Simulation summary

With r²SCAN, we obtain for zirconium zinc antimonide (ZrZnSb₂) [Amm2, no. 38] a volume of 23 Å³ per atom.
With GGA-PBEsol, we obtain for CsGeO₆I [P312, no. 149] a softest optical mode frequency at q = 0 (negative if unstable) of 53.49 1/cm, an average high-frequency dielectric constant of 3.165 and a n∞ (orientational average) of 1.779.
Calculations on Ni2SnIn [P4/mmm] with HSE yield a ΔEf of -0.2 eV/atom.
Calculations on barium hafnium manganese oxide (Ba₂HfMnO₆) [Fm-3m, no. 225] with r2SCAN+rVV10 (remark: not the ground state) yield a net magnetization of 0.3 Bohr magnetons per atom.
With PET-OMat-S (machine-learned potential), we obtain for RhPdO2 [R-3m] (-3% uniaxial strain along [11-20]) (remark: without LO-TO splitting) a highest optical phonon frequency at Γ of 638 1/cm. Experimentally, unstrained RhPdO2 (delafossite, R-3m) has a highest zone-centre phonon of 664 cm⁻¹ (A1g, highest of Raman-active modes only, Raman scattering).
With PET-OMAD-S (machine-learned potential), we obtain for Zr4SeS3 [I4mm] a G_Hill of 47.75 GPa, a polycrystalline Young's modulus (Hill) of 125.2 GPa, a maximum phonon frequency at Γ (simulation cell) of 326.3 1/cm, an enthalpy of mixing ΔH_mix from the P4/nmm end members ZrS and ZrSe of 15.94 meV per atom, a νH of 0.311 and a polycrystalline longitudinal sound velocity of 5.278 km/s.
Calculations on intermetallic W₂IrPt [P4/mmm, no. 123] with GGA-PBEsol yield a G_Hill of 197.8 GPa, a polycrystalline Young's modulus (Hill) of 498.7 GPa, a C11 of 506.3 GPa, a C12 of 313.2 GPa, a C13 of 224.3 GPa and a C33 of 589.1 GPa.
Calculations on In₂Al₄P₅As [P3m1, no. 156] with GGA-PBEsol yield a C13 of 42.52 GPa, a C33 of 147.4 GPa, a C44 of 34.19 GPa, a νH of 0.283, a Vickers hardness (empirical model) of 5.908 GPa and a polycrystalline longitudinal sound velocity of 6.071 km/s.